First-principles data

crystal & case & theory & remark & result \\
\hline
low-cristobalite SiO2(101) (single-silanol coverage: 4.9 nm⁻²) & band of the symmetric B-O stretch of OH bonded to B (mixed with the Si-O stretch of O bonded to B and Si; motion of the slab's own bonds; one mode per cell) at the reacting site before the step B-O-H* + Hf(NMe2)4 → B-O-Hf(NMe2)3* + HNMe2 (earlier: BCl3 binds at O-H and loses Cl as HCl, then H2O replaces the grafted group's Cl with OH, releasing HCl (twice)), cell area 1.6 nm² & rev-vdW-DF2 & not checked against measurements; less sure, as it couples to atoms that were held & IR intensity per cell with the field normal to the surface 1.7 km/mol \\
β-Si3N4(0001) (NH2: 6.0 nm⁻², NH: 6.0 nm⁻²) & band of the twist of NH2 bonded to two Si (mixed with the Mo-N stretch of N bonded to Mo and Si; one mode per cell) at the reacting site before the step N-MoF5* + N2H4 → N-MoF4(NHNH2)* + HF (earlier: MoF6 binds at N-H and loses F as HF; one surface proton had also moved), cell area 1.5 nm² & r²SCAN+rVV10 & not checked against measurements & IR intensity per cell with the field normal to the surface 38 km/mol \\
bare Ru(0001) & band of the rock of CH3 bonded to Al (the higher in wavenumber of 2 such; one mode per cell) at the reacting site after the step AlMe2(OiPr) → AlMe(OiPr)* + Me*, 1.0 nm² cell & PBEsol & not checked against measurements; the product may have lower forms & IR intensity per cell with the field normal to the surface 25 km/mol \\
hydroxylated monoclinic HfO2(-111), with 2.3 terminal OH and 2.3 bridging OH per nm² & band of the Ta-O stretch of O bonded to Hf and Ta (one mode per cell) at the reacting site after the step O-H* + TaCl5 → O-TaCl4* + HCl, 1.3 nm² cell & PBEsol & not checked against measurements; the product may have lower forms & IR intensity per cell with the field normal to the surface 61 km/mol \\
amorphous InGaZnO4 with a surface OH density of 6.9 nm⁻² & band of the O-H stretch of OH bonded to Ga and In (one mode per cell) at the reacting site before the step O-H* + O-HfCl3* → (O)2HfCl2* + HCl (earlier: HfCl4 binds at O-H and loses Cl as HCl), cell area 1.2 nm² & PBEsol & not checked against measurements; one small patch, and a learned potential made the glass; rough, from few k-points & infrared intensity per cell, sum of the two in-plane polarizations 17 km/mol \\
Si(100)-(2×1), with one OH and one H on each dimer, and every OH on the same side of the row & band of the antisymmetric Hf-O stretch of O bonded to Hf and Si (mixed with the Si-O stretch of O bonded to Hf and Si; one mode per cell) at the reacting site after the step O-H* + O-HfCl3* → (O)2HfCl2* + HCl (earlier: HfCl4 binds at O-H and loses Cl as HCl), 1.2 nm² cell & rev-vdW-DF2 & not checked against measurements; the product may have lower forms & IR intensity per cell with the field normal to the surface 0.1 km/mol \\
hydroxylated α-Al2O3(0001) surface with 15.3 bridging OH groups per nm² & band of the bend of OH bonded to two Al (the highest in wavenumber of 3 such; 2 modes per cell) at the reacting site after the step O-H* + (O)2HfCl2* → (O)3HfCl* + HCl (earlier: HfCl4 binds at O-H and loses Cl as HCl, then the grafted group loses Cl as HCl to another O-H), cell area 1.4 nm² & r²SCAN+rVV10 & not checked against measurements; the product may have lower forms & IR intensity per cell with the field normal to the surface 6.6 km/mol \\